Computed values

Q: What does LAK on r2SCAN geometries give for a Ga atom (bonded to 5 O; 2.39 Å from the defect) at interstitial H (charge +1; as a hydroxyl; nearest metals Ga at 2.4 Å, In at 2.5 Å, Zn at 2.6 Å, Zn at 2.7 Å and In at 3.2 Å) in amorphous In-Ga-Zn-O (In:Ga:Zn = 2:1:3) (remark: such values missed their lab check; a learned potential made the glass; includes a lasting rearrangement of the glass)?
A: The gallium-71 quadrupolar coupling C_Q is -9.8 MHz.

Q: What does HSE06 hybrid DFT give for P on S's site in free-standing monolayer WS2 (2H) under 4% biaxial tension (remark: not checked against measurements)?
A: The formation energy when neutral (from black P and α-S) is 1.83 eV.

Task: estimate the r2SCAN ΔSCF result for a defect pair of an Al dopant on a Zn site and a Li dopant on a Zn site in ZnSe (charge 0, atom: Li with 4 Se at 2.46 to 2.51 Å, part of the defect) (remark: such values missed their lab check, which had only other elements).
Answer: Li 1s binding energy minus that of lithium substituting for zinc in charge state -1 0.42 eV, Li 1s BE shift due to initial-state effects, relative to the Li-on-Zn defect at q = -1 0.41 eV and final-state contribution to the Li 1s core-level shift relative to Li on the Zn site in charge state -1 0.01 eV

Q: What does G0W0@ωB97X-D3(BJ)//ωB97X-D3(BJ) give for gaseous GeMe3(vinyl) (name: trimethyl(vinyl)germane) (remark: not checked against measurements)?
A: The EB of occupied level 11 (numbered from the HOMO, degenerate levels grouped) is 22.0 eV, the EB of occupied level 12 (numbered from the HOMO, degenerate levels grouped) is 22.8 eV and the EB of occupied level 13 (numbered from the HOMO, degenerate levels grouped) is 24.0 eV.

Task: estimate the r2SCAN+rVV10//rev-vdW-DF2 result for Cu(P(CH3)3)(acac) adsorbed on Al-terminated θ-CuAl2(001) precovered with 2.7 CH3CH(CH2)CH3 per nm² (1.83 nm² cell, acac: acetylacetonate) (remark: the same calculation in rev-vdW-DF2 missed its lab check on clean surfaces; the surface itself rearranges; a bond is so stretched that an adsorbate may be little more than its pieces; the layer rearranges into a higher form than its reference, and a lower one may exist; an adsorbed state may be short-lived; it may split as it lands; the search may have missed a lower arrangement of the layer).
Answer: ΔE_ads (negative for stable adsorption) -4.19 eV and shift in adsorption energy vs. the clean surface (positive if weaker) -0.22 eV

Q: What does DD-PBE0 + transition-state theory with r2SCAN prefactors give for Cl_i defect in amorphous In-Ga oxide, cation ratio In:Ga = 2:1 (mean over sites) (remark: a learned potential made the glass; not checked against measurements; a lower hop is often missed; one hop doesn't show how mobile it is)?
A: The log10 of the Cl jump frequency per second via the lowest-barrier path, q = -1, at 100 °C is -4.7, the log10 of the Cl jump frequency per second via the lowest-barrier path, q = -1, at 250 °C is 0.3 and the log10 of the Cl jump frequency per second via the lowest-barrier path, q = -1, at 400 °C is 3.1.

Task: estimate the r2SCAN meta-GGA result for F on C's site next to interstitial F in 4H-SiC (space group P63mc) (on the quasi-cubic site of C, net spin 1 μB at charge +1 and 0 μB at charge 0) (remark: such energies were too low in their lab check).
Answer: vertical emission energy for recombination of a conduction band electron with the defect in charge state +1 0.21 eV, vertical electron photoionization energy of the defect in charge state 0 0.49 eV, vertical emission energy for recombination of a valence band hole with the defect in charge state 0 2.12 eV and Franck-Condon photoionization energy for hole release from charge +1 2.39 eV

Q: What does rev-vdW-DF2 on r2SCAN+rVV10 geometries give for the reaction Sr-O + HCl → Sr-Cl + H-O of one molecule with one Sr-O bond in SrTiO₃ in the amorphous state (at one 2.48 Å bond picked as typical, with the attacked Sr bonded to 6 O, and the leaving O to 1 Ti and 3 Sr at angles of 99°, 110° and 149° to the bond) (remark: the same calculation in r2SCAN+rVV10 missed its lab check on reaction energies; a learned potential made the glass; other bonds change too; the search is unsure in glasses with a metal; the molecule falls apart with no barrier; the attacked bond doesn't fully break)?
A: The reaction energy ΔE referenced to the isolated molecule and the bare glass, negative if favorable is -0.10 eV.